Simulation summary

- amorphous InGaZnO4 (cooled at 3 K/ps), Zn atom (bonded to 4 O; 1.87 Å from the defect) at an O vacancy (charge +2; the missing O was bonded to 2 Ga and 1 Zn; nearest metals Ga at 1.9 Å, Zn at 1.9 Å, Ga at 2.0 Å, Zn at 3.2 Å and Zn at 3.3 Å): r²SCAN (remark: such values missed their lab check; a learned potential made the glass) ⁶⁷Zn quadrupolar coupling constant C_Q 19.5 MHz, quadrupole asymmetry parameter η 0.81